With LDA, we obtain for Co4PtAl5 in P4/mmm a N(E) within ~0.2 eV of EF of 0.362 states/eV per atom. Calculations on Mg3O2Se in Cc with HSE06 yield an atomic volume of 15 Å3/atom. With PBEsol, we obtain for CuAgGeS2Te in Cm, No. 8 (+3% biaxial strain in the (010) plane) a lowest Γ-point phonon frequency excluding acoustic modes (imaginary reported as negative) of 43.28 cm^-1. With BEEF-vdW, we obtain for LaPdGa in P-6m2, No. 187 a theoretical E_gap of 0.0 eV.